Calculated properties

In7GaAsSb7 (Cm), P substituting for Sb (site 1 of 7), 1 in 21 by DFT-r2SCAN -> substitution energy -0.1 eV